ε-Bi2O3 [Pccn], +1% biaxial strain in the (100) plane, other dimensions held
functional: DFT (PBEsol)
strain energy Es: 0.755 meV per atom
direction-averaged in-plane stress σip (positive for tension): 1.044 GPa

Nb2C [#164], +0.8% (0001) biaxial strain
functional: MACE-MPA-0 (machine-learned potential)
strain energy Es: 2.400 meV per atom
direction-averaged in-plane stress σip (positive for tension): 3.368 GPa